compound; space group; theory; formation energy referenced to the Cmcm phases of Na2AuSb and Na2AuAs [meV per atom]
Na4Au2SbAs; Amm2; optB88-vdW; 5.423